r2SCAN+rVV10 run on CuH10C10P2O2I [C2] finished: electrons per atom (filled shells, P 3p) = 3.1, band centre from the valence band top (filled shells, P 3p) = -3.51 eV, electrons per atom (filled shells, O 2p) = 4.6, band centre from the valence band top (filled shells, O 2p) = -5.84 eV, electrons per atom (filled shells, I 5p) = 5.5, band centre from the valence band top (filled shells, I 5p) = -2.17 eV
r²SCAN run on La2Ir3PdAs4 [P-4m2] finished: electrons per atom (filled shells, La 5d) = 2.2, band centre from the Fermi level (filled shells, La 5d) = -2.89 eV, electrons per atom (filled shells, La 4f) = 0.2, band centre from the Fermi level (filled shells, La 4f) = -1.93 eV, electrons per atom (filled shells, Ir 5d) = 7.9, band centre from the Fermi level (filled shells, Ir 5d) = -3.11 eV
r²SCAN run on Ba6In2N [Fm-3m] finished: electrons per atom (filled shells, Ba 5p) = 6.0, band centre from the Fermi level (filled shells, Ba 5p) = -14.18 eV, electrons per atom (filled shells, In 5s) = 1.7, band centre from the Fermi level (filled shells, In 5s) = -4.67 eV, electrons per atom (filled shells, In 5p) = 3.2, band centre from the Fermi level (filled shells, In 5p) = -0.60 eV
r2SCAN+U run on Ba2NpO5 [C2/c] finished: electrons per atom (filled shells, O 2p) = 4.8, band centre from the valence band top (filled shells, O 2p) = -1.74 eV
r2SCAN+rVV10 run on Hg2In2ZrCl6 [C2/m] finished: electrons per atom (filled shells, Hg 5d) = 10, band centre from the valence band top (filled shells, Hg 5d) = -5.51 eV, electrons per atom (filled shells, In 5s) = 1.9, band centre from the valence band top (filled shells, In 5s) = -3.16 eV, electrons per atom (filled shells, In 5p) = 1.0, electrons per atom (filled shells, Zr 4d) = 2.4
r2SCAN+rVV10 run on Fr2SnPo3 [C2/m] finished: electrons per atom (filled shells, Sn 5s) = 1.4, band centre from the valence band top (filled shells, Sn 5s) = -7.26 eV, electrons per atom (filled shells, Sn 5p) = 2.3, band centre from the valence band top (filled shells, Sn 5p) = -3.45 eV, electrons per atom (filled shells, Po 6p) = 4.6, band centre from the valence band top (filled shells, Po 6p) = -1.33 eV
r²SCAN run on La2N2Se [C2/c] finished: electrons per atom (filled shells, La 5d) = 1.6, band centre from the valence band top (filled shells, La 5d) = -3.44 eV, electrons per atom (filled shells, La 4f) = 0.3, band centre from the valence band top (filled shells, La 4f) = -2.16 eV, electrons per atom (filled shells, N 2p) = 3.5, band centre from the valence band top (filled shells, N 2p) = -4.48 eV
r2SCAN+rVV10 run on C4H3Br3N2 [P-1] finished: electrons per atom (filled shells, Br 4p) = 4.9, band centre from the valence band top (filled shells, Br 4p) = -3.24 eV
r²SCAN run on Ba6AgAu2P [R3] finished: electrons per atom (filled shells, P 3p) = 5.0, band centre from the Fermi level (filled shells, P 3p) = -1.91 eV
r2SCAN+U run on Li3V(HPO4)(PO4)(OH) [C2/m] finished: electrons per atom (filled shells, O 2p) = 5.1, band centre from the valence band top (filled shells, O 2p) = -4.52 eV
r2SCAN+U run on Tl2InUI6 [R3] finished: electrons per atom (filled shells, Tl 6s) = 2.0, band centre from the valence band top (filled shells, Tl 6s) = -5.02 eV, electrons per atom (filled shells, Tl 6p) = 0.9, electrons per atom (filled shells, In 5s) = 1.9, band centre from the valence band top (filled shells, In 5s) = -3.35 eV, electrons per atom (filled shells, In 5p) = 0.9
r²SCAN run on Y3Mg3Pd2Ag [P-62m] finished: electrons per atom (filled shells, Y 4d) = 2.2, band centre from the Fermi level (filled shells, Y 4d) = -1.86 eV, electrons per atom (filled shells, Pd 4d) = 9.4, band centre from the Fermi level (filled shells, Pd 4d) = -3.40 eV, electrons per atom (filled shells, Ag 4d) = 9.8, band centre from the Fermi level (filled shells, Ag 4d) = -5.58 eV
r2SCAN+rVV10 run on Cu(IO3)2·2H2O [P21/c] finished: electrons per atom (filled shells, O 2p) = 5.0, band centre from the valence band top (filled shells, O 2p) = -3.44 eV
r2SCAN+rVV10 run on Ba8Pd2As [P-1] finished: electrons per atom (filled shells, Ba 5p) = 6.0, band centre from the Fermi level (filled shells, Ba 5p) = -14.43 eV, electrons per atom (filled shells, Pd 4d) = 9.7, band centre from the Fermi level (filled shells, Pd 4d) = -2.74 eV, electrons per atom (filled shells, As 4s) = 1.9, band centre from the Fermi level (filled shells, As 4s) = -10.09 eV
r²SCAN run on BiIn2TaO8 [Cmmm] finished: electrons per atom (filled shells, In 5p) = 0.7, band centre from the valence band top (filled shells, In 5p) = -3.29 eV, electrons per atom (filled shells, Ta 5d) = 2.2, band centre from the valence band top (filled shells, Ta 5d) = -3.62 eV, electrons per atom (filled shells, O 2p) = 4.9, band centre from the valence band top (filled shells, O 2p) = -2.26 eV
r2SCAN+rVV10 run on C22H26CdCl2N6O12 [P-1] finished: electrons per atom (filled shells, C 2p) = 2.8, band centre from the valence band top (filled shells, C 2p) = -4.95 eV, electrons per atom (filled shells, O 2p) = 4.8, band centre from the valence band top (filled shells, O 2p) = -3.63 eV, electrons per atom (filled shells, Cl 3p) = 1.4, band centre from the valence band top (filled shells, Cl 3p) = -7.99 eV
r2SCAN+rVV10 run on C9H15F6N3O3PRe [P21] finished: electrons per atom (filled shells, F 2p) = 5.6, band centre from the valence band top (filled shells, F 2p) = -5.18 eV
r²SCAN run on VCr3Al2C2 [P3m1] finished: electrons per atom (filled shells, V 3d) = 3.9, band centre from the Fermi level (filled shells, V 3d) = -2.59 eV, electrons per atom (filled shells, Cr 3d) = 5.1, band centre from the Fermi level (filled shells, Cr 3d) = -2.66 eV, electrons per atom (filled shells, Al 3p) = 2.2, band centre from the Fermi level (filled shells, Al 3p) = -3.70 eV
r²SCAN run on Ba3SrTa2O9 [P63/m] finished: electrons per atom (filled shells, Ba 5p) = 5.9, band centre from the valence band top (filled shells, Ba 5p) = -10.68 eV, electrons per atom (filled shells, Ta 5d) = 2.4, band centre from the valence band top (filled shells, Ta 5d) = -3.03 eV, electrons per atom (filled shells, O 2p) = 5.1, band centre from the valence band top (filled shells, O 2p) = -1.66 eV
r2SCAN+rVV10 run on C20H44Li2N4 [P-1] finished: electrons per atom (filled shells, C 2p) = 3.0, band centre from the valence band top (filled shells, C 2p) = -6.35 eV, electrons per atom (filled shells, N 2p) = 3.7, band centre from the valence band top (filled shells, N 2p) = -4.18 eV, electrons per atom (filled shells, H 1s) = 0.7, band centre from the valence band top (filled shells, H 1s) = -6.33 eV
r²SCAN run on TaRhPtCu [I-4m2] finished: electrons per atom (filled shells, Cu 3d) = 9.7, band centre from the Fermi level (filled shells, Cu 3d) = -3.02 eV
r2SCAN+U run on Pb8Ti8O23 [Pm] finished: electrons per atom (filled shells, O 2p) = 4.9, band centre from the valence band top (filled shells, O 2p) = -5.02 eV
r2SCAN+U+rVV10 run on AgMnSbCl6 [P-31c] finished: electrons per atom (filled shells, Sb 5p) = 1.9, electrons per atom (filled shells, Cl 3p) = 5.5, band centre from the valence band top (filled shells, Cl 3p) = -2.92 eV
r2SCAN+rVV10 run on RuBr3F [P2/c] finished: electrons per atom (filled shells, Ru 4d) = 6.5, band centre from the Fermi level (filled shells, Ru 4d) = -2.90 eV, electrons per atom (filled shells, Br 4p) = 5.1, band centre from the Fermi level (filled shells, Br 4p) = -3.26 eV, electrons per atom (filled shells, F 2p) = 5.6, band centre from the Fermi level (filled shells, F 2p) = -5.47 eV